Computed values

HSE06 hybrid DFT predicts that Li2Al2SeS3 [C2] has a density of 2.456 g/cc, a mean nearest-neighbour distance of 2.318 angstrom, an a of 11.72 angstrom, a b lattice parameter of 5.608 angstrom, a c lattice constant of 5.669 angstrom and an angle between the a and c axes of the conventional cell of 118.1 degrees.
r2SCAN meta-GGA gives CaCo2N2 [I4/mcm] a density of 4.506 g/cc, a mean nearest-neighbour distance of 1.960 angstrom, an a of 5.970 angstrom, a c lattice constant of 7.691 angstrom and a mean nearest-neighbour (NN) distance of calcium for a coordination number of 16 of 2.983 angstrom.
r2SCAN meta-GGA gives CdHg3SeS3 [R3m] a density of 6.880 g/cc, a mean nearest-neighbour distance of 2.572 angstrom, an a of 8.465 angstrom, a c lattice constant of 10.38 angstrom, a mean nearest-neighbour (NN) distance of selenium for a coordination number of 4 of 2.654 angstrom and a mean nearest-neighbour (NN) distance of sulfur for a coordination number of 4 of 2.573 angstrom.
DFT (PBEsol) predicts that Ca2Nb4IrPt3 [Amm2] has a density of 9.973 g/cc, a mean nearest-neighbour distance of 2.695 angstrom, an a of 5.972 angstrom, a b lattice parameter of 6.197 angstrom, a c lattice constant of 11.06 angstrom and a mean nearest-neighbour (NN) distance of iridium for a coordination number of 5 of 2.559 angstrom.
r2SCAN+D3(BJ) gives Sb4TeSe5 [Cm] a density of 5.974 g/cc, a mean nearest-neighbour distance of 2.836 angstrom, an a of 19.75 angstrom, a b lattice parameter of 4.068 angstrom, a c lattice constant of 7.037 angstrom and an angle between the a and c axes of the conventional cell of 96.96 degrees.
DFT (PBEsol) predicts that Y2MnSeS3 [R-3m] has a density of 4.025 g/cc, a mean nearest-neighbour distance of 2.509 angstrom, an a of 7.788 angstrom, a c lattice constant of 19.23 angstrom, a mean nearest-neighbour (NN) distance of sulfur for a coordination number of 4 of 2.638 angstrom and a mean nearest-neighbour (NN) distance of selenium for a coordination number of 4 of 2.738 angstrom.
r2SCAN+D3(BJ) gives HfZrMoS6 [P312] a density of 5.029 g/cc, a mean nearest-neighbour distance of 2.466 angstrom, an a of 6.053 angstrom, a c lattice constant of 5.807 angstrom, a mean nearest-neighbour (NN) distance of zirconium for a coordination number of 6 of 2.548 angstrom and a mean nearest-neighbour (NN) distance of molybdenum for a coordination number of 6 of 2.447 angstrom.
HSE06 hybrid DFT gives SnPbTi2O6 [I4mm] a density of 6.359 g/cc, a mean nearest-neighbour distance of 1.954 angstrom, an a of 5.373 angstrom, a c lattice constant of 9.366 angstrom, a mean nearest-neighbour (NN) distance of lead for a coordination number of 8 of 2.651 angstrom and a mean nearest-neighbour (NN) distance of tin for a coordination number of 8 of 2.601 angstrom.